[HSE06 on r2SCAN geometries] a-InGaO (In:Ga = 1:1), O atom (bonded to 1 In and 2 Ga; 3.66 Å from the defect) at interstitial H (charge -1; as a hydroxyl; nearest metals Ga at 2.4 Å, Ga at 2.5 Å, In at 2.7 Å, In at 2.7 Å and Ga at 2.7 Å) (remark: such values missed their lab check; a learned potential made the glass; metals trap two of the electrons, and in HSE06 such forms are almost never as stable as charge +1; includes a lasting rearrangement of the glass): oxygen-17 quadrupolar coupling C_Q = 4.30 MHz
[DFT-r2SCAN] Al2Cu [I4/mcm], Co_Cu defect (remark: not checked against measurements): relative formation energy of Co (most stable site = 0) under extreme Cu-rich conditions, at which a native defect forms at no energy cost = 0.00 eV, relative formation energy of Co (most stable site = 0) under extreme Al-rich conditions, at which a native defect forms at no energy cost = 0.00 eV, relative formation energy of Co (most stable site = 0) at chemical potentials midway between the two limits = 0.00 eV
[DFT-HSE06] Si-site C complexed with H in the vicinity of the interface between SiO2 and basal-plane 4H-SiC, 5.8 Å into the 4H-SiC from interface 1, the Si face, (0001), of 4H-SiC against SiO2 (remark: one site in one model; not checked against measurements): energy released on binding a free H atom with the Fermi level at the bottom of the 4H-SiC conduction band = 2.27 eV
[PBE0-D3(BJ)//ωB97X-D3(BJ)] gas-phase oxidative addition Ru(CH3)Cp(CO) + HI → RuH(CH3)CpI(CO) (remark: the same calculation in ωB97M-V missed its lab check on transition metals' reaction enthalpies): Δ_rH(298 K) = -147.3 kJ/mol
[transition-state theory on optB88-vdW//r2SCAN+rVV10] W (110), bare, reaction [O]* + Mo(CO)6 → [O]Mo(CO)5* + CO at a full inhibitor layer of CF3COOH (bound by CF3COOH → C2OF3* + O* + ½ H2; 3.4 per nm²), less one molecule per cell,, 1.48 nm² cell, gas at 10 Pa (remark: not checked against measurements; an upper limit; with estimated vibrations): log10 of the reactive sticking coefficient at 250 °C = -1.1
[harmonic transition-state theory on optB88-vdW//rev-vdW-DF2] RuF4* → RuF3* + F* on Ru/Si-terminated RuSi(110) with the CsCl structure (remark: the same calculation in rev-vdW-DF2 missed its lab check on barriers; the barrier may be too low, as DFT didn't follow the whole path; the barrier may be far too high, as the path may not begin at the reactant's lowest pose): base-10 logarithm of the forward reaction rate constant in s⁻¹ at 200 °C = 3.8, base-10 logarithm of the forward reaction rate constant in s⁻¹ at 300 °C = 5.5, base-10 logarithm of the forward reaction rate constant in s⁻¹ at 400 °C = 6.7, log10(k_rev/s⁻¹) at 300 °C, per site at unit coverages = 1.4
[ωB97M-V//ωB97X-D3(BJ)] gas-phase dissociative ionization e⁻ + AlMe2Br → AlMeBr⁺ + CH3 + 2 e⁻ (remark: not checked against measurements): 0 K thermochemical limit for the reaction = 10.34 eV
[rev-vdW-DF2//r2SCAN+rVV10] Cu (111), bare, reaction Ru(EtCp)2 → C14H17Ru* + H* (by C-H scission; Ru(EtCp)2 = bis(ethylcyclopentadienyl)ruthenium) at a full inhibitor layer of CF3COOH (bound by CF3COOH → C2O2F3* + ½ H2; 6.1 per nm²), less one molecule per cell,, 1.48 nm² cell (remark: not checked against measurements; the adsorbed precursor is ionized, so this holds only at about one per cell): activation barrier from the adsorbed state = 1.68 eV